formula, space group, case, functional, remark, result
Ti-Zn-Ga compound TiZnGa2, "P4/mmm, no. 123", "Mg on the Zn site (Mg_Zn), 1 out of 8", PBE, -, density of states within about 0.4 eV of the Fermi level 0.346 states/eV per atom
ordered Sn0.25Ge0.75, "P3m1, no. 156", "neutral H interstitial (H_i), supercell of 32 atoms", LDA, -, density of states within about 0.4 eV of the Fermi level 0.171 states/eV per atom
lithium indium niobium nitride (LiInNb2N4), "F222, no. 22", -, WC, -, density of states within about 0.4 eV of the Fermi level 0.307 states/eV per atom
hafnium zirconium titanium silicide (HfZr2TiSi4), "Pm, no. 6", "neutral antisite Zr on the Ti sublattice (Zr_Ti), supercell of 32 atoms", r2SCAN, -, density of states within about 0.4 eV of the Fermi level 0.298 states/eV per atom
orthorhombic platinum silicide, -, -, WC, -, density of states within about 0.4 eV of the Fermi level 0.251 states/eV per atom
WMoGeSi3, P21/m, "neutral Si-on-W antisite, 24-atom cell", PBEsol, -, density of states within about 0.4 eV of the Fermi level 0.328 states/eV per atom
Al4N3P, "P3m1, no. 156", "S on the P site (S_P), 1 out of 4", r²SCAN+SOC, -, density of states within about 0.4 eV of the Fermi level 0.105 states/eV per atom
R8 germanium, -, "neutral C interstitial (C_i), supercell of 32 atoms", GFN1-xTB (tight binding), -, density of states within about 0.4 eV of the Fermi level 0.191 states/eV per atom
TiSSe, -, two-dimensional structure, PBEsol, -, density of states within about 0.4 eV of the Fermi level 0.262 states/eV per atom
Heusler SnFe2Ti, -, "Co on the Fe site (Co_Fe), 25% Co doping", rSCAN, -, density of states within about 0.4 eV of the Fermi level 0.794 states/eV per atom; net spin moment of the cell 4.519 μB; largest spin moment on one atom 2.063 μB
GdTh2Fe9, R3m, -, r2SCAN, -, density of states within about 0.4 eV of the Fermi level 0.781 states/eV per atom; spin polarisation near the Fermi level -49.12 %; largest spin moment on one atom 6.490 μB
SnSi2Ge3, P3m1, "P substituting for Ge (next to 3 Si and 1 Sn), 16.7% P", LDA, "doubtful: the average over energy may be far from the value at the Fermi level itself, and can even change the other way", density of states within about 0.4 eV of the Fermi level 0.157 states/eV per atom